DFT results

| formula | symmetry | case | theory | remark | defect formation energy [eV] |
|---|---|---|---|---|---|
| rhombohedral Al3GaZn2O8 | R-3m | neutral O-site vacancy (V_O) (next to 3 Al and 1 Zn), 28-atom cell, from the pure elements | MACE-MPA-0 (machine-learned potential) | - | 6.36 |
| monoclinic CrPdO2 | C2/m | neutral B interstitial (B_i), 32-atom cell, from the pure elements | r²SCAN | doubtful: it includes the strain energy of another functional's geometry | 2.66 |
| half-Heusler MgAuSn | F-43m | neutral Mg vacancy, 24-atom cell, from the pure elements | PET-MAD-S 1.6 (machine-learned potential) | - | 1.92 |
| orthorhombic WNbCsO6 | Imma | neutral O-site vacancy (V_O) (next to 2 Nb), 36-atom cell, from the pure elements | GGA-PBEsol | - | 5.45 |
| trigonal MoWS3Se | P3m1 | neutral S-on-Mo antisite (S_Mo), 24-atom cell, from the pure elements | PET-OMat-S+D3(BJ) (machine-learned potential) | - | 5.36 |
| Ba3TaTi2O9 | P4/mmm | neutral O vacancy (site 4 of 4), 30-atom cell, from the pure elements | GGA-PBE | - | 5.82 |
| WTiN2 | P-3m1 | neutral N vacancy, 36-atom cell, from the pure elements | r²SCAN | doubtful: it includes the strain energy of another functional's geometry | 3.49 |
| monoclinic WTiBi2O8 | C2 | neutral Bi-site vacancy (V_Bi) (site 1 of 2), 24-atom cell, from the pure elements | GGA-PBE | - | 6.54 |
| trigonal Al2InAs2P | P3m1 | neutral In-on-P antisite (In_P), 54-atom cell, from the pure elements | r²SCAN+D3(BJ) | doubtful: it includes the strain energy of another functional's geometry | 3.30 |
| orthorhombic NiIrSi2 | Pmn21 | neutral H interstitial (H_i), 32-atom cell, from the pure elements | PET-OMat-S (machine-learned potential) | - | 0.62 |
| BSbO4 | I-4 | neutral Li interstitial, 24-atom cell, from the pure elements | PET-OMat-S+D3(BJ) (machine-learned potential) | - | -2.74 |
| tetragonal SnZnP2 | P-4m2 | neutral Sn-site vacancy (V_Sn), 32-atom cell, from the pure elements | GGA-PBE | - | 4.41 |